Computed values

## CF<sub>2</sub> on α-cristobalite SiO<sub>2</sub> (101) with 4.9 CH<sub>3</sub> groups bonded to Si per square nanometre, undissociated, 0.61 molecules/nm²
ωB97M-V//r2SCAN+rVV10 results
remark: not checked against measurements; at best metastable, as a reacted form is lower in r2SCAN+rVV10
adsorption energy (negative if bound): -0.19 eV